unimolecular rate theory on PBE0-D3(BJ) predicts that gaseous Si2Cl6 (10 Pa in 100 Pa of N2) (remark: the same calculation in ωB97M-V missed its lab check on main-group rates) has a log10 of the total one-step unimolecular decomposition rate in s⁻¹ (100 °C) of -13.4, a log10 of the total one-step unimolecular decomposition rate in s⁻¹ (200 °C) of -7.7, a log10 of the total one-step unimolecular decomposition rate in s⁻¹ (300 °C) of -3.9, a log10 of the total one-step unimolecular decomposition rate in s⁻¹ (400 °C) of -1.3 and a temperature at which the total one-step unimolecular decomposition rate reaches 0.01 s⁻¹ of 370 °C.

r²SCAN predicts that C on Al's site next to Cl on O's site in alpha-Al2O3 [R-3c] (charge +2, C1 symmetry, local vibrational mode: the 2nd highest of 3) (remark: its lab check passed, but had no case like this) has a harmonic wavenumber of 1434 cm-1 and a harmonic wavenumber (¹³C in place of ¹²C at the defect's C) of 1392 cm-1.

r2SCAN-D4/SMD//B3LYP-D4 predicts that the aqueous cleavage of the Si-Si bond of SiF-Si under the dimer of a nine-atom cage cut from Si(100) and capped with H (a cluster model of silicon) by HF (plus 3 explicit H2O, etchant conc. 1 M, proceeding associatively) (remark: this method missed its lab check) has a Gibbs energy barrier at 25 °C (largest rise from the reactants or any minimum reached first) of 82.2 kJ/mol and a log10 of the Eyring rate per bond in s⁻¹ (25 °C, 1 mol/L of etchant) of -1.6.

GGA-PBEsol predicts that an isolated Cu adatom on the bare InP(110) surface (unreacted with the surface) (remark: the same calculation in r2SCAN+rVV10 missed its lab check; an atom lies within the surface) has a binding energy against the free atom (positive if bound) of 2.81 eV.

harmonic transition-state theory on r2SCAN+rVV10//rev-vdW-DF2 gives MoO2Br2* + Si* → MoO2Br* + SiBr* on Mo(111) (remark: the same calculation in rev-vdW-DF2 missed its lab check on barriers; a reactant or product has no intact minimum) a log10 of the forward rate constant in s⁻¹ (200 °C, per site at unit coverages) of 0.7, a log10 of the forward rate constant in s⁻¹ (300 °C, per site at unit coverages) of 2.7 and a log10 of the forward rate constant in s⁻¹ (400 °C, per site at unit coverages) of 4.1.

GGA-PBEsol predicts that the band of the O-H stretch of hydrogen-bonded OH bonded to Si (the lower in wavenumber of 2 such; one mode per cell) at the reacting site before the step O-H* + SiMe2(NMe2)2 → O-SiMe(NMe2)2* + CH4 on amorphous SiO2 surface carrying 4.1 × 10¹⁴ OH/cm² (1.5 nm² surface cell) (remark: one small patch, and a learned potential made the glass) has a mean length of the stretching bonds of 1.000 Å.

PBE0-D3(BJ)//ωB97X-D3(BJ) gives the gas-phase dissociation Hf(MeCp)2Me → Hf(MeCp)Me + MeCp (remark: not checked against measurements) a bond dissociation energy at 0 K of 4.67 eV.

ωB97M(2)//PBE0-D3(BJ) gives the gas-phase reaction S(NEtMe)2 → SH(NEtMe) + MeN=CHMe (remark: not checked against measurements) a reaction enthalpy at 298 K of 38.6 kJ/mol.

rev-vdW-DF2//r2SCAN+rVV10 gives the reaction SiCl4(g) + H* → SiCl3* + HCl(g) (exchange with a surface group; the two bonds swap partners) at a surface Ge atom next to Si on Si(001)-(2×1):H (2.36 nm² supercell) (remark: not checked against measurements) an adsorption energy before reaction (negative if bound) of -0.29 eV and a reaction energy (from the separated reactants to the separated products) of 0.20 eV.

r2SCAN on HSE06 geometries gives Al on Si's site next to interstitial Ni in diamond cubic Si [Fd-3m] (charge 0, spin 1/2, about Cs symmetry, nucleus: Al with 1 Ni at 2.36 Å and 4 Si at 2.39 to 2.56 Å, part of the defect, 2.36 Å from the atom with the most spin) (remark: the isotropic part lacks core polarization) an isotropic ²⁷Al hyperfine coupling a of 18.6 MHz and an axial ²⁷Al hyperfine coupling b (A∥ = a + 2b) of 12.7 MHz.

scalar-relativistic r2SCAN predicts that a single gas-phase pair of neutral Sc and Zn atoms (spin treatment: unrestricted, state: lowest found) has a net number of unpaired spins (1.1 Å apart) of 3, a net number of unpaired spins (1.2 Å apart) of 3, a net number of unpaired spins (1.3 Å apart) of 3, a net number of unpaired spins (1.4 Å apart) of 3, a net number of unpaired spins (1.5 Å apart) of 3 and a net number of unpaired spins (1.6 Å apart) of 3.

optB88-vdW//rev-vdW-DF2 predicts that AlH2(CH3)* dissociation into AlH2* and CH3* on the Al/Sc-terminated Al3Sc(111) surface (remark: this method puts whole depositions too far uphill) has a reaction energy (each species adsorbed separately) of 0.18 eV.

r2SCAN+rVV10 gives the ligand transfer F* + Sn(acac)2 → acac* + SnF(acac), which hands acac to a top Ga atom (originally bonded to 3 F and 2 O) on fluorine-passivated β-Ga2O3(010) with 11.6 fluorine atoms per nm² (1.37 nm² supercell) (remark: not checked against measurements; the surface is metastable, as it has a lower form) a reaction energy (from the separated reactants to the separated products) of -1.13 eV and a reaction energy (from the separated reactants to the separated products, in the surface's lowest form found) of -1.29 eV.

GGA-PBEsol gives polar orthorhombic (Pca21) ZrO2 with Mn on 6.25% of the cation sites and compensating vacancies on 3.12% of the O sites (stress-free, one quasi-random Zr30Mn2O62 cell, uniform polarization reversal through the tetragonal structure) (remark: not checked against measurements; probably an upper bound) a switching barrier of 27.0 meV per formula unit.

RPBE gives NiAs-type IrSn (remark: not checked against measurements) a product ρλ of resistivity and mean free path (constant mean free path, along a) of 10.3 ×10⁻¹⁶ Ω m², a product ρλ of resistivity and mean free path (constant mean free path, along c) of 14.7 ×10⁻¹⁶ Ω m² and a product ρλ of resistivity and mean free path (constant mean free path, averaged over directions) of 11.4 ×10⁻¹⁶ Ω m².

transition-state theory on r2SCAN+rVV10 (no better than guessing on published processes) gives the initial uptake of (cyclopentadienyl)tris(dimethylamido)hafnium after the inhibitor trimethoxy(propyl)silane (100 Pa; a layer with a one-molecule gap in each cell wherever it stays) on bare Cu(111) versus amorphous SiO2 with 4.1 OH per nm² (precursor at 10 Pa) (remark: this method missed its lab check on sticking probabilities; first steps on ideal surfaces, not a film's selectivity; one patch of a glass that a learned potential made; the slab has a lower form; this approach missed its lab check on selectivity; uptake on Cu(111) may be too high) a log10 of the uptake rate on Cu(111) over that on SiO2 (150 °C) of 0.0, a log10 of the uptake rate on Cu(111) over that on SiO2 (250 °C) of -0.1 and a log10 of the uptake rate on Cu(111) over that on SiO2 (350 °C) of -0.8.